Computed values

compound  space group  system  theory  remark  result
KBe2BO3F2  R32  neutral B vacancy, 36-atom cell, from the pure elements  SevenNet-l3i5 (machine-learned potential)  -  defect formation enthalpy ΔH$_f$ 11.14 eV
CN$_2$Zr$_3$  P$\bar{3}$m1, #164  N$_\text{C}^{0}$, supercell of 24 atoms  PBE  -  mean outward displacement of first-shell atoms from the defect site 0.011 Å; greatest distance moved by any host atom 0.023 Å
ordered Cs$_{0.5}$Rb$_{0.5}$Cl  P$\bar{3}$m1, #164  -  PBEsol  -  formation energy per atom -1.98 eV per atom
ordered In$_{0.75}$Ga$_{0.25}$Se  Cm, #8  2D form, 2-layer-thick film  PBEsol+D3(BJ)  doubtful  EA 4.75 eV